Q: What does HSE06 ΔSCF on r²SCAN+rVV10 geometries give for a surface O atom (bonded to 2 Hf, and to Hf of the adsorbate; 0.1 Å below the adsorbate-free surface's top heavy atom; O-Hf 2.07 to 2.14 Å, O-adsorbate Hf 2.02 Å; one of 2 alike) beside the adsorbed product of the step O-H* + (O)2Hf(NEtMe)2* → (O)3Hf(NEtMe)* + HNEtMe (earlier: Hf(NEtMe)4 binds at O-H and loses NEtMe as HNEtMe, then the grafted group loses NEtMe as HNEtMe to another O-H) on surface-hydroxylated m-HfO2(001) (7.6 OH_br/nm²) (θ = 0.95 nm⁻²) (remark: its lab check passed, but had no case like this; the product may have lower forms)?
A: The core-level O 1s binding energy (from the vacuum level of the adsorbate-free surface, calibrated to one measured line) is 535.10 eV and the core-level O 1s binding-energy shift (relative to the substrate's own line) is -0.21 eV.

Task: estimate the r²SCAN on HSE06 geometries result for the Pt_i defect in 4H-SiC (No. 186) (4H polytype, charge +1, spin 1/2, about C1 symmetry, nucleus: C with 4 Si at 1.84 to 2.04 Å and 1 Pt at 2.18 Å, 3.38 Å from the atom with the most spin) (remark: in a test radical the isotropic part was over 25% off the all-electron value).
Answer: isotropic ¹³C hyperfine coupling a 5.95 MHz and axial ¹³C hyperfine coupling b (A∥ = a + 2b) 5.52 MHz